Computed values

GGA-PBEsol gives O-deficient orthorhombic Pca2_1 HfO₂ with uncompensated vacancies on 3.12% of the O sites (fully relaxed (zero stress), Hf₃₂O₆₂ supercell, single ferroelectric domain, Voigt axes 1 ∥ long lattice vector and 3 ∥ P counted from fluorite) (remark: not checked against measurements) an elastic constant C44 of 90 GPa, an elastic constant C55 of 92 GPa and an elastic constant C66 of 133 GPa.
r²SCAN gives polar orthorhombic (Pca21) Hf0.5Zr0.5O2 ((011) film at 0% biaxial strain, one quasi-random Hf16Zr16O64 cell, single domain, axis 1 the long one and 3 along the polarization as counted from fluorite) (remark: not checked against measurements) an elastic constant C44 of 92 GPa, an elastic constant C55 of 89 GPa and an elastic constant C66 of 129 GPa.
r²SCAN gives polar o-Hf₀.₇₅Zr₀.₂₅O₂ with 6.25% of the cations replaced by Ga and 1.56% of the O sites left vacant as compensation (σ = 0, Hf₂₃Zr₇Ga₂O₆₃ SQS (one configuration), monodomain, direction 1 = longest axis, direction 3 = +P defined from the fluorite structure) (remark: not checked against measurements) an elastic constant C44 of 79 GPa, an elastic constant C55 of 65 GPa and an elastic constant C66 of 105 GPa.
GGA-PBEsol gives polar orthorhombic (Pca21) ZrO2 with Ce on 12.5% of the cation sites, with the dopants filling adjacent cation planes in turn, normal to the polar phase's c axis (stress-free, Zr28Ce4O64 cell, single domain, axis 1 the long one and 3 along the polarization as counted from fluorite) (remark: not checked against measurements) an elastic constant C44 of 76 GPa, an elastic constant C55 of 70 GPa and an elastic constant C66 of 105 GPa.